Calculated properties

LaAgZnAs2 (P3m1) / r2SCAN meta-GGA (remark: without LO-TO splitting) / highest optical phonon frequency at Γ 187 cm⁻¹
calcium zinc oxysulfide (Cmc2_1) / r2SCAN meta-GGA (remark: without LO-TO splitting) / highest optical phonon frequency at Γ 558 cm⁻¹